compound, space group, theory, result
IrCdSr2O6, P2_1/c, r2SCAN, energy above the convex hull 0.0 meV/atom; E_coh per atom 4.82 eV/atom; mass density 7.05 g/cm^3; E_form (SOC) -1.941 eV/atom
PtMoTa2, P4/mmm, r2SCAN, tantalum 5d density of states at the Fermi energy per eV per tantalum atom 0.94; molybdenum 4d density of states at the Fermi energy per eV per molybdenum atom 0.33; platinum 5d density of states at the Fermi energy per eV per platinum atom 0.51
C10H18Cl2CoN6, P-1, r2SCAN+rVV10 shifted to the HSE06 gap, lowest photon energy with direct absorption coefficient α_dir ≥ 1 μm⁻¹ 3.93 eV; theoretical absorption onset energy minus bandgap 0.01 eV; lowest photon energy with direct absorption coefficient α_dir ≥ 10 μm⁻¹ 4.32 eV; absorption coefficient at 589 nm from direct transitions 0.00 per μm; theoretical maximum power conversion efficiency of a 0.5 μm thick solar cell from direct absorption 0.1 %
PuAsOSe2, Pccm, r2SCAN, N(EF) 0.50 per eV per atom
In2Pt3Mg, P2/m, r2SCAN, density of states at the Fermi level with spin-orbit coupling 0.28 per eV per atom
C24H20AlCl4P, I-4, r2SCAN+rVV10, Al 3p orbital occupancy per atom 1.5; C 2p orbital occupancy per atom 3.1; P 3p orbital occupancy per atom 2.6; H 1s orbital occupancy per atom 0.7; H 1s-band center vs. VBM (occupied states) -4.90 eV; Cl 3p orbital occupancy per atom 5.5
CaZr4O9, C2/m, HSE06, theoretical smallest direct gap 3.46 eV; theoretical band-gap energy (incl. SOC) 3.46 eV
TiVO4, Pm, r2SCAN+U, bulk elastic modulus 174 GPa